a-InGaZnO4 cooled at a rate of 3 × 10¹² K/s, Ga atom (bonded to 4 O; 3.43 Å from the defect) at an O vacancy holding one H (charge +1; as H on metal; the missing O was bonded to 2 In and 1 Ga; nearest metals Ga at 1.8 Å, In at 2.0 Å, In at 2.4 Å, Zn at 3.2 Å and Zn at 3.3 Å)
functional: LAK on r²SCAN geometries
remark: such values missed their lab check; a learned potential made the glass; the sign means little, as η is near 1
quadrupole interaction constant C_Q of the ⁷¹Ga nucleus: 16.7 MHz